Computed values

When SnO2 (P42/mnm) is measured, a = 4.74, c = 3.19 Å (rutile) and the density is 7 g/cm³ (cassiterite, synthetic). Calculations on tetragonal rutile tin dioxide with GGA-PBEsol yield an a of 4.773 Å, a c-axis lattice parameter of 3.216 Å, a theoretical density of 6.829 g cm⁻³, a nearest-neighbor distance averaged over all atoms of 2.067 Å and an average bond length from Sn to its 6 closest atoms of 2.071 Å.
Calculations on ordered ZnS0.5Te0.5 in R3m, no. 160 (under uniaxial strain of -1.5% in the [0001] direction) with GGA-PBEsol yield an a of 4.060 Å, a c-axis lattice parameter of 19.55 Å, a theoretical density of 5.182 g cm⁻³, a nearest-neighbor distance averaged over all atoms of 2.391 Å, a d_min(Zn–first shell) of 2.294 Å and a largest Zn–ligand distance in the first coordination shell of 2.607 Å.